Simulation summary

the aqueous cleavage of the Si-H bond of Si(SiH3)(NH2)(OH)-H (a cluster model of silicon with nitrogen) by F⁻ (3 further explicit waters, etchant at 1 mol/L, associative path) was studied in DLPNO-CCSD(T)/CBS//B3LYP-D4 plus ωB97M-V/SMD solvation (remark: this method missed its lab check), where its Gibbs energy change ΔG for forming the prereaction complex from the separated reactants at 25 °C equals 30.1 kJ mol⁻¹, its G(TS1) − G(separated reactants) for Si–F formation at 25 °C equals 76.1 kJ mol⁻¹, its ΔG of the first intermediate (adduct) vs. separated reactants at 25 °C equals 37.3 kJ mol⁻¹, its Gibbs energy ΔG of transition state 2 (transfer of hydrogen) relative to the infinitely separated reactants at 25 °C equals 68.6 kJ mol⁻¹, its ΔG(separated reactants → adduct Int2) at 25 °C equals 36.9 kJ mol⁻¹ and its ΔG(TS3, Si–O formation) vs. separated reactants at 25 °C equals 74.1 kJ mol⁻¹.